Calculated properties

According to HSE06, CN on S's site in free-standing monolayer 2H-MoS2 (remark: not checked against measurements) has a formation energy when neutral (from graphite, N2 gas and α-S) of 3.94 eV. According to HSE06, O2 on Se's site in free-standing monolayer PdSe2 (pentagonal) (remark: a hybrid suits the metal reservoir poorly; a lower bound, as the guest's own compounds aren't counted; not checked against measurements) has a neutral defect formation energy (Se-rich, O from O2 gas) of 0.00 eV and a neutral defect formation energy (Pd-rich, O from O2 gas) of -0.65 eV.